HSE06 on r²SCAN geometries gives an In atom (bonded to 6 O at 2.10 to 2.31 Å) in amorphous In-Ga-Zn oxide (In:Ga:Zn = 5:1:3) (defect-free, quenched sample 5) (remark: such values missed their lab check, which had only other elements; a learned potential made the glass) a C_Q (e²qQ/h) of ¹¹⁵In of -141 MHz.
r²SCAN+rVV10 predicts that Hf1 S2 in P-3m1 (1T, uniaxial stress, tensile along [10-10], other stress components fully relaxed) (remark: past the first instability in r2SCAN+rVV10) has a relative change in volume ΔV/V0 under 15% tensile strain of 8.4 %, a relative change in volume ΔV/V0 under 17.5% tensile strain of 9.5 %, a relative change in volume ΔV/V0 under 20% tensile strain of 10.6 %, a relative change in volume ΔV/V0 under 22.5% tensile strain of 11.8 %, a relative change in volume ΔV/V0 under 25% tensile strain of 12.8 % and a relative change in volume ΔV/V0 under 27.5% tensile strain of 13.8 %.
LAK on r²SCAN geometries gives an O atom (bonded to 3 Ga; 3.39 Å from the defect) at interstitial H (charge -1; as a hydroxyl; nearest metals Ga at 2.2 Å, Ga at 2.4 Å, In at 2.7 Å, In at 3.0 Å and Ga at 3.2 Å) in amorphous ternary oxide containing indium and gallium in a mole ratio of 1 to 5 (remark: such values missed their lab check; a learned potential made the glass; metals trap two of the electrons, and in HSE06 such forms are almost never as stable as charge +1; includes a lasting rearrangement of the glass) a nuclear quadrupole coupling constant C_Q of ¹⁷O of 5.05 MHz.
PBEsol on HSE06 geometries predicts that the Cr_i–Au_Si center in Si-I (charge 0, spin 3/2, about C3v symmetry, nucleus: Si with 4 Si at 2.36 to 2.42 Å and 1 Cr at 2.75 Å, 2.75 Å from the atom with the most spin, mean of 3 alike) (remark: may be spin-contaminated; sensitive to the k-mesh; the isotropic part lacks core polarization) has an isotropic hyperfine interaction with the ²⁹Si nucleus of 1.48 MHz and a ²⁹Si anisotropic hyperfine parameter b (with A∥ = a + 2b) of -2.19 MHz.